DFT results

Calculations on MoNbZr in Imma with TM yield a mean density of states in a window of roughly ±0.4 eV centred on EF of 1.097 states/eV per atom.
Calculations on Pt substituting for Au in Ca4AuAg2In in R-3m (1 in 4) with HSE12 yield a mean density of states in a window of roughly ±0.4 eV centred on EF of 0.407 states/eV per atom.
With HSE06 hybrid DFT, we obtain for the (010) surface of CsNa2H3 in Immm (9.5 Å film) a slab thickness between the outermost nuclei of 7.226 Å and a minimum distance between any two atoms of 2.167 Å.
Calculations on a neutral Zn-on-Cu antisite (site 3 of 3) in ZrCu9Zn2 in C2/m (36-atom cell) with r2SCAN meta-GGA yield a mean density of states in a window of roughly ±0.4 eV centred on EF of 0.450 states/eV per atom.
With r2SCAN+rVV10, we obtain for the (010) surface of RuSn4 in Ccce (11.8 Å film) (remark: doubtful: it includes the strain energy of another functional's geometry) an E_surf of 0.89 J/m^2.
With HSE06 hybrid DFT, we obtain for CHfN2Nb3 in Imm2 a mean density of states in a window of roughly ±0.2 eV centred on EF of 0.361 states/eV per atom.
With DFT-LDA, we obtain for CdGeK2O4 (100) in I-4 (film 11.8 angstroms in thickness) an electron affinity χ of 3.87 eV.
Calculations on S2Sc6SeTe3 (010) in C2/m (film 17.4 angstroms in thickness) with HSE06 hybrid DFT yield a mean density of states in a window of roughly ±0.2 eV centred on EF of 0.451 states/eV per atom.
Calculations on CdHRb2Sb (010) in P21/m (film 9.4 angstroms in thickness) with r2SCAN+SOC (remark: doubtful: it includes the strain energy of another functional's geometry) yield an E_surf of 0.30 J/m^2.
With HSE06 hybrid DFT, we obtain for the (100) surface of V8Cr in I4/mmm (4.4 Å film) a mean density of states in a window of roughly ±0.2 eV centred on EF of 0.629 states/eV per atom.
With r2SCAN+SOC, we obtain for a Zr-on-Hf substitution (site 2 of 4) in C8Hf7Ti in R-3m (on 1 of 21 sublattice sites) a mean density of states in a window of roughly ±0.4 eV centred on EF of 0.127 states/eV per atom.
With r2SCAN meta-GGA, we obtain for Ba4Zn3 in R-3m a length of lattice vector a of 5.783 Å and a lattice constant c of 28.22 Å.
Calculations on Ga2RuSc6 in P-62m with HSE06 hybrid DFT yield a mean density of states in a window of roughly ±0.2 eV centred on EF of 0.504 states/eV per atom.
Calculations on a sheet of Ga8Te3Se5 in Cm (1 layer) with PBEsol+D3 yield a calculated smallest valence-to-conduction band gap at the same k-point of 1.450 eV.
With DFT (PBEsol), we obtain for In2Ni9Sn in P4/mmm (remark: doubtful: two programs disagree under PBEsol) a mean density of states in a window of roughly ±0.4 eV centred on EF of 1.106 states/eV per atom.
With r2SCAN meta-GGA, we obtain for Zr substituting for Hf (8-fold site) in Hf5Ir3 in P63/mcm (1 in 20) a length of lattice vector a of 7.946 Å, a lattice constant c of 5.505 Å, a ⟨d⟩ from the doped site to its 8 NNs of 2.791 Å and a relative variation of the volume per atom of 0.087 %.
Calculations on F4KMoNaO2 (100) in P4/nmm (film 12.0 angstroms in thickness) with r2SCAN meta-GGA (remark: doubtful: the cells may differ in a second way, such as a distortion that only some of them made, so their differences needn't come from the stated change) yield an E_surf of 0.14 J/m^2.
With DFT (PBEsol), we obtain for a Ni-on-Pd substitution (10-fold site) in a sheet of Pd5Se2Sn (on 1 of 20 sublattice sites) an E_vac − EF of 4.76 eV.
With BEEF-vdW, we obtain for a two-dimensional crystal of Mo2Se5TeV in Cm (1L) a net magnetization of 0.11 μB/atom.
Calculations on an Al-on-Zn substitution (next to 4 Te) in STe2Zn3 in C222 (on 1 of 12 sublattice sites) with DFT (PBEsol) (remark: doubtful) yield a total spin moment ms of the cell of 0.098 μB and a max. atomic spin moment ms of 0.016 μB.
With r2SCAN+SOC, we obtain for L12 MgPt3 (111) (film 9.0 angstroms in thickness) (remark: doubtful) a mean density of states in a window of roughly ±0.2 eV centred on EF of 0.829 states/eV per atom.
Calculations on an As-on-Se substitution in Hg4S2SeTe in Pmm2 (on 1 of 4 sublattice sites) with r2SCAN meta-GGA yield a calculated electronic gap between occupied and empty levels of 0.000 eV.
Calculations on Fe2SnU2 (100) in P4/mbm (film 10.8 angstroms in thickness) with r2SCAN meta-GGA yield an E_surf of 1.65 J/m^2.
With HISS, we obtain for ScZn4Zr5 in P4/mmm a mean density of states in a window of roughly ±0.2 eV centred on EF of 0.443 states/eV per atom.
Calculations on AgGaZn2 (110) in P4/mmm (film 9.6 angstroms in thickness) with DFT-LDA (remark: doubtful: it includes the strain energy of another functional's geometry) yield an E_surf of 0.69 J/m^2.
Calculations on a sheet of HgIrCl6 in C2 (2 layers) with BEEF-vdW yield a net magnetization of 0.12 μB/atom.
With HSE06 hybrid DFT, we obtain for a neutral vacancy on the Sn sublattice (4-fold site) in Au2Sn3 in P63/mmc (40-atom host supercell, Sn-rich regime) (remark: doubtful: it includes the strain energy of another functional's geometry) a ΔEf of 0.45 eV.
Calculations on the (101) surface of TaNb4Ru5 in P4/m (11.2 Å film) with HISS yield a calculated E_gap of 0.00 eV.
With OFR2, we obtain for AgBiSb2Te4 in I4/mmm (remark: doubtful: it includes the strain energy of another functional's geometry) an E_f of -0.05 eV atom⁻¹.
With DFT (PBEsol), we obtain for a neutral Si vacancy in YSiO in R-3m (24-atom cell, from the pure elements) (remark: doubtful) a ΔEf of 1.91 eV.
Calculations on a B-on-C substitution in CClO2Pb in C2/m (on 1 of 8 sublattice sites) with optB86b-vdW yield a total spin moment ms of the cell of 1 μB and a max. atomic spin moment ms of 0.157 μB.
With DFT-LDA, we obtain for CSiSn14 in I-42m (remark: doubtful: it includes the strain energy of another functional's geometry) a Sn7Si–Sn7C mixing energy (P-4m2 endmembers as reference) of -21.27 meV atom⁻¹.